DFT results

Crystal, Symmetry, System, Method, Result
CsCuO, "Pnma, No. 62", "temperature: 600, bands: hse06, carriers: holes, doping: 19", "AMSET without the carriers' screening of phonons (r2SCAN's bands fitted to HSE06's, with spin-orbit coupling)", "Seebeck coefficient calculated with AMSET at 600 K and a hole concentration of 10¹⁹ cm⁻³ 495 μV K⁻¹; (S²σ)_max for hole doping (AMSET, T = 600 K) 5.0 μW/(cm K²); p-type PF_max (AMSET, best axis, 600 K) 15.4 μW/(cm K²); AMSET p-type PF_best/PF_worst at 600 K and the optimal doping for the best axis 1000; peak p-type ZT at 600 K with an assumed lattice thermal conductivity 0.23"
NaAgZn4Sc2O8, R-3m, temperature: 300, HSE06, "BTE-calculated κ_latt in the direction of easiest heat flow at 300 K (DFT-HSE06) 17.12 W/mK; Tr(κ_L)/3 of the isotope-pure crystal at 300 K from the phonon Boltzmann equation with HSE06 13.70 W/mK; relative contribution of four-phonon processes to the scattering of heat-carrying modes at 300 K, from the Boltzmann transport equation with HSE06 8.8 %; Λ_50 at 300 K (phonon BTE, HSE06) 29.6 nm; 300 K lattice thermal conductivity (LTC) along a from the Peierls–Boltzmann equation using HSE06 17.12 W/mK; lattice contribution to the thermal conductivity along b at 300 K (Boltzmann transport, HSE06 hybrid functional) 17.12 W/mK"
Gd2Sn2O7(110) slab, "Fd-3m, No. 227", -, r2SCAN, surface energy γ 2.0 J/m²
NbNCl, "Pmmn, No. 59", -, r2SCAN, calculated bandgap energy 0.0 eV